First-principles data

At the PBEsol+U level, pyrochlore dysprosium ruthenate shows an electronic permittivity of 7.23, an ionic permittivity of 12.7, a refractive index of 2.69, a birefringence of 0.000, a reflectance below the gap of 0.210 and an electronic polarisability of 20.8 Å³ per formula unit.